DFT results

GGA-PBEsol run on Ti2RuCoSi2 [Pmn21], (100) surface, 5.7 Å film finished: surface energy = 2.6 J/m2
r²SCAN run on Ti3GaO [Cmcm, no. 63], (1 1 0) surface, 8.9 Å slab finished: surface energy = 2.2 J/m2
GGA-PBEsol run on K2PdS2 [Immm, no. 71], (1 0 0) surface, 9.0 Å slab finished: surface energy = 0.9 J/m2
r²SCAN run on Cs2ScAgF6 [Fm-3m], (110) surface, 6.3 Å film finished: surface energy = 0.4 J/m2